1. wurtzite GaN, indium substitutional on gallium paired with a nitrogen vacancy, net charge +1 e: r²SCAN (remark: such values missed their lab check, which had only other elements) initial-state Ga 2p core-level shift (CLS) in binding energy vs. pristine bulk, mean over 2 atoms 2.4 Å from the defect centre 1.09 eV, initial-state Ga 2p core-level binding energy shift relative to the pristine crystal for an atom 2.5 Å from the defect center 1.15 eV, initial-state Ga 2p core-level binding energy shift relative to the pristine crystal for an atom 3.1 Å from the defect center 0.32 eV